First-principles data

At the DFT-PBEsol level, Ga1 In2 P1 Sb2 (space group P3m1) (remark: without LO-TO splitting) shows a highest-frequency Γ mode without LO–TO splitting of 299 cm^-1. At the PET-OMat-S (machine-learned potential) level, Ni4 Pt3 (space group R3m) (remark: without LO-TO splitting) shows a highest-frequency Γ mode without LO–TO splitting of 273 cm^-1. According to SevenNet-0 (machine-learned potential), Al4 Ni3 Ti1 (space group I4/mmm) (remark: without LO-TO splitting) has a highest-frequency Γ mode without LO–TO splitting of 345 cm^-1. At the DFT-PBEsol level, NbNi8 (space group I4/mmm) (remark: without LO-TO splitting) shows a highest-frequency Γ mode without LO–TO splitting of 286 cm^-1. According to Stillinger-Weber (force field), ordered Cd₀.₄Zn₀.₆S₀.₂Te₀.₈ (space group R3m) (remark: without LO-TO splitting) has a highest-frequency Γ mode without LO–TO splitting of 387 cm^-1. At the PET-OMat-S+D3(BJ) (machine-learned potential) level, As2 Co1 Hf1 Y1 (space group P6₃mc) (remark: without LO-TO splitting) shows a highest-frequency Γ mode without LO–TO splitting of 272 cm^-1. According to MACE-MPA-0 (machine-learned potential), BaPt3As (space group Cmcm) (remark: without LO-TO splitting) has a highest-frequency Γ mode without LO–TO splitting of 201 cm^-1. At the MACE-MPA-0 (machine-learned potential) level, ordered In₀.₂Ga₀.₈As₀.₄Sb₀.₆ (space group I4̄m2) (remark: without LO-TO splitting) shows a highest-frequency Γ mode without LO–TO splitting of 222 cm^-1.